First-principles data

Within scalar-relativistic r2SCAN, the Te + Au system (two neutral atoms in free space) (lowest electronic state found, head-on collision, by centre-of-mass energy) (remark: not checked against measurements) is found to have a distance of closest approach r0 at E = 1000 eV of 0.770 Å and a distance of closest approach r0 at E = 3000 eV of 0.567 Å.